Y6AlCr2N3 (space group C2/m) | PBEsol (remark: not the ground state) | B_0: 74 GPa
Cl3FPRb (space group P1) | r2SCAN | B_0: 9 GPa